compound, space group, system, method, remark, surface energy [J/m^2]
Ba2Cu2BiS5 (010) surface, C2/m, 6.0 Å thick film, DFT-HSE06, doubtful: it includes the strain energy of another functional's geometry, 0.60
Au3CuIn (001) surface, P2_1/c, 16.6 Å thick film, PET-MAD-S 1.6 (machine-learned potential), -, 0.86
arsenopyrite-type rhodium diphosphide (100) surface, -, 15.8 Å thick film, SCAN+rVV10, doubtful: it includes the strain energy of another functional's geometry, 1.41
V3Cr2Ru (110) surface, P4/mmm, 4.1 Å thick film, DFT-PBEsol, -, 3.22
CaMg5P4 (11-20) surface, P-3m1, 4.2 Å thick film, DFT (LDA), doubtful: it includes the strain energy of another functional's geometry, 0.93
ZrNb3Al2C2 (11-20) surface, P3m1, 4.7 Å thick film, DFT-HSE06, doubtful: it includes the strain energy of another functional's geometry, 2.56
TiMo2Ga2, P4/mbm, "(100) surface, 13.3 Å film", r2SCAN+SOC, doubtful: it includes the strain energy of another functional's geometry, 2.76
clinopyroxene LiFeSi2O6 (110) surface, C2/c, 12.6 Å thick film, r2SCAN+rVV10, not the ground state, 0.90
ZrIrCu, Cmcm, "(100) surface, 6.3 Å film", DFT (LDA), doubtful: it includes the strain energy of another functional's geometry, 2.56
LaNiRuGe2 (100) surface, I-4m2, 6.1 Å thick film, DFT-HSE06, doubtful: it includes the strain energy of another functional's geometry, 1.60
Ca5Ag (110) surface, P4/mmm, 10.6 Å thick film, DFT-PBEsol, -, 0.55
SrSn2Te3, Immm, "(010) surface, 9.6 Å film", MACE-MPA-0 (machine-learned potential), -, 0.24
CaRhPtGa2 (100) surface, P4/nmm, 4.2 Å thick film, r2SCAN+rVV10, doubtful: it includes the strain energy of another functional's geometry, 1.47
IrGaAl4 (010) surface, I4_1/amd, 4.2 Å thick film, DFT-PBEsol, -, 1.39
ZrPdGe (001) surface, Pnma, 3.8 Å thick film, DFT-PBEsol, -, 2.13
TiSi (titanium monosilicide), Cmcm, "(010) surface, 18.6 Å thick film", DFT-HSE06, doubtful: it includes the strain energy of another functional's geometry, 2.11
RhZn8 (110) surface, I4/mmm, 11.5 Å thick film, PET-MAD-S 1.6 (machine-learned potential), -, 1.20
RbKCd2As2 (11-20) surface, P-3m1, 6.8 Å thick film, HISS, doubtful: it includes the strain energy of another functional's geometry, 0.50
Ti3CrRu4 (110) surface, P4/mmm, 8.6 Å thick film, DFT-r2SCAN, -, 2.65
In2AlAs3 (100) surface, C2, 6.3 Å thick film, DFT-PBEsol, -, 0.69
Ti4MoBi (010) surface, C2/m, 5.1 Å thick film, DFT (LDA), doubtful: it includes the strain energy of another functional's geometry, 2.07
LaYAgCu, F-43m, "(110) surface, 7.6 Å film", DFT-PBEsol, -, 0.99
CsCuSe, Cmcm, "(100) surface, 8.2 Å film", DFT-r2SCAN, -, 0.33
Au4Cu5Zn, C2/m, "(010) surface, 3.9 Å film", DFT-PBEsol, -, 1.44
LiNbIrAl (110) surface, F-43m, 6.5 Å thick film, DFT-PBEsol, -, 2.38
La3Pt2CuIn3 (10-10) surface, P-62m, 6.7 Å thick film, DFT-HSE06, doubtful: it includes the strain energy of another functional's geometry, 1.15
BeH2, I-42d, "(110) surface, 5.6 Å film", DFT-HSE06, -, 0.92
CaMgLaAg (110) surface, P4mm, 8.0 Å thick film, DFT-r2SCAN, -, 0.77
MgY2 (110) surface, P4/mmm, 7.8 Å thick film, DFT-PBEsol, -, 1.04
RuCo4Ni (110) surface, Amm2, 5.3 Å thick film, DFT-HSE06, doubtful: it includes the strain energy of another functional's geometry, 1.79
CrTi2ZrN4 (11-20) surface, R3m, 6.1 Å thick film, SevenNet-0 (machine-learned potential), -, 1.69
Mg2ZnO3 (100) surface, Cmc2_1, 4.9 Å thick film, DFT-HSE06, -, 1.47